Calculated properties

| compound | system | functional | remark | elastic modulus C11 [GPa] | elastic modulus C22 [GPa] | elastic modulus C33 [GPa] | elastic modulus C23 [GPa] | elastic modulus C13 [GPa] | elastic modulus C12 [GPa] |
|---|---|---|---|---|---|---|---|---|---|
| polar orthorhombic (Pca21) Hf₀.₅Zr₀.₅O₂ with Eu on 18.8% of the cation sites and compensating vacancies on 4.69% of the O sites | 0 GPa, Hf₁₃Zr₁₃Eu₆O₆₁ quasirandom supercell, single configuration, single domain, 1-axis on the long axis, 3-axis on the polarization vector as defined from cubic fluorite | PBEsol | not checked against measurements; the polar phase is strongly distorted; a more distorted form of the stress-free polar phase is lower | 306 | 355 | 345 | 130 | 108 | 132 |